Computed values

[DFT-PBE] Be2Si [Fm-3m]: density = 2.08 g/cm³, cohesive energy = 3.77 eV/atom, states at Fermi level = 0.14 per eV per atom
[DFT-PBE] hexagonal Te1 Y1 [P6_3/mmc]: density = 6.06 g/cm³, cohesive energy = 4.64 eV/atom, states at Fermi level = 0.76 per eV per atom
[r2SCAN+rVV10] tetragonal Be3 Cd1 Te4 [I-42m]: density = 5.38 g/cm³, energy above competing phases = 37 meV/atom, cohesive energy = 3.31 eV/atom
[DFT-r2SCAN] cubic F6 Hf1 Zn1 [Fm-3m]: density = 4.59 g/cm³, energy above competing phases = 14 meV/atom, cohesive energy = 5.14 eV/atom
[DFT-r2SCAN] rhombohedral Co9 Ga3 Ge2 Nb5 [R3m]: density = 8.81 g/cm³, energy above competing phases = 54 meV/atom, cohesive energy = 5.11 eV/atom, states at Fermi level = 0.13 per eV per atom
[DFT-PBE] tetragonal In1 K1 Se2 [I-42d]: density = 3.76 g/cm³, energy above competing phases = 28 meV/atom, cohesive energy = 3.00 eV/atom
[DFT-PBE] perovskite SmTaON2: density = 9.70 g/cm³, energy above competing phases = 14 meV/atom
[r2SCAN+U] NaVO2 [Pnma]: density = 3.55 g/cm³, energy above competing phases = 145 meV/atom
[DFT-r2SCAN] monoclinic Fe2 Se3 [Cc]: density = 4.74 g/cm³, cohesive energy = 3.70 eV/atom
[r2SCAN+rVV10] rhombohedral Br6 Hf3 Se4 Tl2 [R-3]: density = 6.57 g/cm³, energy above competing phases = 11 meV/atom, cohesive energy = 4.39 eV/atom
[r2SCAN+U] orthorhombic Cr1 Mn1 O3 [Pna2_1]: density = 5.30 g/cm³
[DFT-HSE06] cubic Ba2 O6 V1 W1 [Fm-3m]: density = 7.56 g/cm³
[r2SCAN+rVV10] triclinic Na2 Nb4 O19 Se4 [P-1]: density = 4.20 g/cm³, energy above competing phases = -8 meV/atom, cohesive energy = 5.28 eV/atom
[DFT-r2SCAN] orthorhombic Cs1 Cu1 O1 [Cmcm]: density = 4.51 g/cm³, energy above competing phases = -59 meV/atom, cohesive energy = 3.54 eV/atom
[r2SCAN+rVV10] monoclinic Mg1 Na2 Se4 Sn1 [P2/m]: density = 4.55 g/cm³, energy above competing phases = 3 meV/atom, cohesive energy = 3.37 eV/atom
[DFT-PBE] tetragonal Al1 B3 Mo4 [I4/mcm]: density = 8.02 g/cm³, energy above competing phases = 99 meV/atom, cohesive energy = 6.29 eV/atom, states at Fermi level = 0.45 per eV per atom
[r2SCAN+rVV10] orthorhombic Co1 K2 Se2 [Ibam]: density = 3.48 g/cm³, energy above competing phases = -56 meV/atom, cohesive energy = 3.44 eV/atom
[r2SCAN+U] monoclinic F7 Ni1 Sr2 [C2/m]: density = 3.97 g/cm³
[r2SCAN+U] Li6FeCl8 Suzuki phase: density = 2.35 g/cm³, energy above competing phases = 2 meV/atom
[r2SCAN+D4] trigonal Sb1 Te1 [P-3m1]: density = 6.34 g/cm³, energy above competing phases = 3 meV/atom, states at Fermi level = 0.02 per eV per atom
[DFT-r2SCAN] rhombohedral Dy1 S3 Sc1 [R32]: density = 4.34 g/cm³, energy above competing phases = 45 meV/atom
[r2SCAN+rVV10] monoclinic Rh1 Ta1 Te4 [C2/m]: density = 8.18 g/cm³, energy above competing phases = -16 meV/atom, cohesive energy = 4.50 eV/atom, states at Fermi level = 0.14 per eV per atom
[DFT-r2SCAN] orthorhombic C4 Ni1 Os1 Y2 [Pmm2]: density = 7.73 g/cm³, energy above competing phases = 88 meV/atom, cohesive energy = 6.73 eV/atom, states at Fermi level = 0.32 per eV per atom
[DFT-r2SCAN] tetragonal Ba2 F2 O2 Pd1 [I4/mmm]: density = 6.18 g/cm³, cohesive energy = 5.00 eV/atom, states at Fermi level = 0.36 per eV per atom
[r2SCAN+rVV10] Cs4FeS2I2 [Immm]: density = 4.10 g/cm³, energy above competing phases = 49 meV/atom, cohesive energy = 3.29 eV/atom
[DFT-r2SCAN] tetragonal Ca1 N6 [I422]: density = 2.24 g/cm³, energy above competing phases = 107 meV/atom, cohesive energy = 4.57 eV/atom; vs experiment: Ca1 N6 (Fddd): density = 2.2 g/cm³
[DFT-r2SCAN] cubic Ga1 Mn3 N1 [Pm-3m]: density = 6.48 g/cm³, energy above competing phases = -13 meV/atom, cohesive energy = 3.87 eV/atom, states at Fermi level = 0.52 per eV per atom
[DFT-r2SCAN] LiSr2F4 [R3m]: density = 3.51 g/cm³, energy above competing phases = 35 meV/atom, cohesive energy = 4.84 eV/atom, states at Fermi level = 0.08 per eV per atom
[DFT-r2SCAN] tetragonal Ag1 F4 K1 [I4/mcm]: density = 3.75 g/cm³, energy above competing phases = -75 meV/atom, cohesive energy = 3.13 eV/atom; vs experiment: density = 3.81 g/cm³ (KBrF4 type, powder, X-ray density)
[DFT-PBE] hexagonal La5 Pb3 [P6_3/mcm], no spin: density = 7.68 g/cm³, cohesive energy = 4.31 eV/atom, states at Fermi level = 1.17 per eV per atom
[DFT-r2SCAN] Ba2MgHfTe5 [Cmc21]: density = 5.78 g/cm³, energy above competing phases = 46 meV/atom, cohesive energy = 4.07 eV/atom
[DFT-PBE] tetragonal Mg1 Ni2 Sb2 Zr1 [P-4m2]: density = 6.88 g/cm³, energy above competing phases = -85 meV/atom, cohesive energy = 4.38 eV/atom